Calculated properties

PBE gives LaLuAl2O6 in Imm2, #44 a mean atomic volume of 11 Å³ per atom.